DFT results

ωB97M-V//ωB97X-D3(BJ) predicts that gaseous HfCpCl2⁻ (anion of: dichloro(cyclopentadienyl)hafnium) (remark: a ground state's spin is unsure) has a spin degeneracy of the electronic ground state of 1. LAK on r2SCAN geometries gives an O atom (bonded to 2 In and 1 Ga; 3.71 Å from the defect) at interstitial H (charge -1; as a hydroxyl; nearest metals Zn at 2.5 Å, In at 2.5 Å, In at 2.7 Å, Zn at 2.7 Å and Zn at 2.8 Å) in amorphous InGaZnO4 (cooled at 270 K/ps) (remark: such values missed their lab check; a learned potential made the glass; the structure isn't a minimum in HSE06; it may ionize in a larger cell; metals trap two of the electrons, and in HSE06 such forms are almost never as stable as charge +1; includes a lasting rearrangement of the glass) a ¹⁷O QCC (C_Q) of 5.32 MHz. scalar-relativistic LDA gives an isolated pair of neutral Sb and Bi atoms (lowest electronic state found, head-on collision, by centre-of-mass energy) (remark: not checked against measurements) a r_min(E = 300 eV) of 1.046 Å, a r_min(E = 1000 eV) of 0.785 Å and a r_min(E = 3000 eV) of 0.576 Å. ωB97M-V/SMD//B3LYP-D4 predicts that the aqueous cleavage of the Ge-Si bond of GeH-Si at a corner of a ten-atom cage cut from silicon and capped with H, as on a (111) face, with Si elsewhere (a cluster model of SiGe) by OH⁻ (3 additional explicit water molecules, 1 M etchant, direct pathway without adduct formation) (remark: this method missed its lab check; ωB97M-V's barriers for Ge and SiGe are far above those from measured etch rates) has a free energy of activation ΔG_act (25 °C, max. rise from reactants or any prior minimum) of 128.3 kJ mol⁻¹, a log₁₀(k_TST/s⁻¹) per bond (25 °C, [etchant] = 1 M) of -9.7 and a log k_2 (Eyring, per bond, k_2 in M⁻¹ s⁻¹, 25 °C, infinite dilution) of -9.7.